Simulation summary

When O1-CoO₂ (P-3m1, trigonal) is calculated with r²SCAN+U+rVV10 shifted to the HSE06 gap, the refractive index at long wavelengths is 2.85, the electronic permittivity is 8.12, the refractive index at 589 nm is 3.20, the birefringence at long wavelengths is 0.691, the birefringence at 589 nm is 0.871 and the onset of direct absorption at 1 per μm is 2.71 eV.

When V₂BrCl₃ (C2/m, monoclinic) is calculated with r²SCAN+U+rVV10 shifted to the HSE06 gap, the refractive index at long wavelengths is 1.89, the electronic permittivity is 3.56, the refractive index at 589 nm is 1.92, the birefringence at long wavelengths is 0.069, the birefringence at 589 nm is 0.078 and the Abbe number is 35.

When Eu3AuO6 (P-1) is calculated with r²SCAN shifted to the HSE06 gap, the refractive index at long wavelengths is 2.20, the electronic permittivity is 4.82, the refractive index at 589 nm is 2.31, the birefringence at long wavelengths is 0.268, the birefringence at 589 nm is 0.328 and the Abbe number is 11.

We ran r²SCAN+rVV10 shifted to the HSE06 gap on Li₃PrPm₂Te₆ (C2/m, monoclinic) and found that its refractive index at long wavelengths is 2.80, its electronic permittivity is 7.87, its refractive index at 589 nm is 3.29, its birefringence at long wavelengths is 0.116, its birefringence at 589 nm is 0.223 and its onset of direct absorption at 1 per μm is 2.54 eV.

When CuAuAl2O4 (P-6m2) is calculated with r²SCAN shifted to the HSE06 gap + SOC, the refractive index at long wavelengths is 2.52, the electronic permittivity is 6.37, the refractive index at 589 nm is 2.90, the birefringence at long wavelengths is 0.499, the birefringence at 589 nm is 0.899 and the onset of direct absorption at 1 per μm is 2.52 eV.

We ran r²SCAN+rVV10 shifted to the HSE06 gap on NbS₂ (P-6m2, hexagonal) and found that its refractive index at long wavelengths is 4.20, its electronic permittivity is 17.7, its refractive index at 589 nm is 2.60, its birefringence at long wavelengths is 1.813, its birefringence at 589 nm is 1.357 and its onset of direct absorption at 1 per μm is 0.74 eV.

We ran r²SCAN+rVV10 shifted to the HSE06 gap on RbAgYCl5 (C2/c) and found that its refractive index at long wavelengths is 1.71, its electronic permittivity is 2.94, its refractive index at 589 nm is 1.74, its birefringence at long wavelengths is 0.032, its birefringence at 589 nm is 0.037 and its Abbe number is 37.

We ran r²SCAN shifted to the HSE06 gap on RuIrF₆ (P312, trigonal) and found that its refractive index at long wavelengths is 2.07, its electronic permittivity is 4.28, its refractive index at 589 nm is 2.25, its birefringence at long wavelengths is 0.081, its birefringence at 589 nm is 0.101 and its onset of direct absorption at 1 per μm is 2.46 eV.

We ran r²SCAN+rVV10 shifted to the HSE06 gap on Y₂MgSe₄ (Pnma, orthorhombic) and found that its refractive index at long wavelengths is 2.38, its electronic permittivity is 5.65, its refractive index at 589 nm is 2.53, its birefringence at long wavelengths is 0.022, its birefringence at 589 nm is 0.039 and its Abbe number is 12.

When Na₅CaBr₇ (Cmcm, orthorhombic) is calculated with r²SCAN+rVV10 shifted to the HSE06 gap, the refractive index at long wavelengths is 1.73, the electronic permittivity is 3.00, the refractive index at 589 nm is 1.76, the birefringence at long wavelengths is 0.013, the birefringence at 589 nm is 0.014 and the Abbe number is 35.

We ran r²SCAN+U+rVV10 shifted to the HSE06 gap on V₂O₂BrCl (Pmm2, orthorhombic) and found that its refractive index at long wavelengths is 2.03, its electronic permittivity is 4.11, its refractive index at 589 nm is 2.09, its birefringence at long wavelengths is 0.105, its birefringence at 589 nm is 0.110 and its Abbe number is 20.

When CsY(SeO₃)₂ (Pa-3, cubic) is calculated with r²SCAN shifted to the HSE06 gap, the refractive index at long wavelengths is 1.80, the electronic permittivity is 3.25, the refractive index at 589 nm is 1.83, the Abbe number is 40, the onset of direct absorption at 1 per μm is 5.64 eV and the calculated onset above band gap is 0.07 eV.

When CsV4Se8O24Cl (I4) is calculated with r²SCAN+U shifted to the HSE06 gap, the refractive index at long wavelengths is 1.92, the electronic permittivity is 3.69, the refractive index at 589 nm is 1.97, the birefringence at long wavelengths is 0.180, the birefringence at 589 nm is 0.194 and the Abbe number is 26.

When CsAsOF₄ (P2₁/c, monoclinic) is calculated with r²SCAN shifted to the HSE06 gap, the refractive index at long wavelengths is 1.50, the electronic permittivity is 2.25, the refractive index at 589 nm is 1.51, the birefringence at long wavelengths is 0.023, the birefringence at 589 nm is 0.024 and the Abbe number is 82.

We ran r²SCAN shifted to the HSE06 gap on PdSeF6 (R-3) and found that its refractive index at long wavelengths is 1.91, its electronic permittivity is 3.65, its refractive index at 589 nm is 2.04, its birefringence at long wavelengths is 0.056, its birefringence at 589 nm is 0.068 and its Abbe number is 7.1.

We ran r²SCAN shifted to the HSE06 gap on ZnCm₂(SO₄)₂(TeO₃)₂ (P-1, triclinic) and found that its refractive index at long wavelengths is 1.82, its electronic permittivity is 3.33, its refractive index at 589 nm is 1.85, its birefringence at long wavelengths is 0.076, its birefringence at 589 nm is 0.084 and its Abbe number is 46.